First-principles data

[HSE06-D3(BJ)//r2SCAN+rVV10] α-cristobalite SiO2(101) at a hydroxyl coverage of 4.9 nm⁻² (one OH per silanol Si), reaction Ge-O-H* + AlMe3 → Ge-O-AlMe2* + CH4 (next cycle's ligand exchange; following O-H* + GeCl4 → O-GeCl3* + HCl and then O-GeCl3* + H2O → O-GeCl2(OH)* + HCl and then O-GeCl2(OH)* + H2O → O-GeCl(OH)2* + HCl and then O-GeCl(OH)2* + H2O → O-Ge(OH)3* + HCl; the grafted Ge is bonded to one O of the surface), cell area 1.63 nm²: slab ε_LUMO referenced to the vacuum level (after the step, any evolved gas removed) = -1.44 eV
[rev-vdW-DF2] decomposition of adsorbed SiH(CH3)3 to adsorbed SiH(CH3)2 and adsorbed CH3 on Ru(0001) with 5.9 preadsorbed Cl atoms per nm², supercell area of 1.02 nm² (remark: this method missed its lab check on clean surfaces' barriers; the barrier may be too high, as the path starts above the reactants' lowest state; any barrier to entering the layer is left out; only an estimate, as no saddle converged): apparent activation energy relative to the gas-phase reactant = -0.05 eV
[TASK on r2SCAN geometries] Br-doped cubic ZnS (F-43m) with 3.12% of the S sites substituted (8.0×10²⁰ cm⁻³), periodic dopants in the neutral charge state, lattice vectors of the r2SCAN-relaxed undoped host, spin-orbit effects omitted (remark: not checked against measurements): ε_F − ε_c for rigid undoped-host bands at matched electron concentration = 0.859 eV, Fermi-level density of states N(E_F) for the same number of electrons in rigid host bands = 4.5e+21 per eV per cm³
[rev-vdW-DF2] SiHCl3 on the Si-terminated (111) facet of TiSi2 (C54 structure) after preadsorption of 1.7 C6H6 per nm², supercell area of 1.82 nm² (remark: an adsorbed state may be short-lived): net charge of the adsorbed species by Bader analysis = -0.07 e, adsorbate-induced work function change = 0.14 eV, highest-frequency harmonic mode of the adsorbate = 2222 cm⁻¹